First-principles data

Q: What does r2SCAN give for Ta3O2 [Aem2]?
A: The stiffness matrix element C11 is 394 GPa, the stiffness matrix element C12 is 119 GPa, the stiffness matrix element C13 is 125 GPa, the stiffness matrix element C22 is 381 GPa, the stiffness matrix element C23 is 100 GPa and the stiffness matrix element C33 is 366 GPa.

Task: estimate the r²SCAN+rVV10 result for monoclinic BiCl5Hg4S2 [P21].
Answer: stiffness matrix element C11 37.5 GPa, stiffness matrix element C12 19.9 GPa, stiffness matrix element C13 16.1 GPa, stiffness matrix element C22 40.4 GPa, stiffness matrix element C23 19.4 GPa and stiffness matrix element C33 33.8 GPa

Q: What does r2SCAN give for orthorhombic Ga8Ho3Rh3 [Immm]?
A: The stiffness matrix element C11 is 186 GPa, the stiffness matrix element C12 is 76.7 GPa, the stiffness matrix element C13 is 68.9 GPa, the stiffness matrix element C22 is 156 GPa, the stiffness matrix element C23 is 79.8 GPa and the stiffness matrix element C33 is 174 GPa.

Q: What does r²SCAN+rVV10 give for monoclinic As8Ca5 [C2/m]?
A: The stiffness matrix element C46 is 12.3 GPa.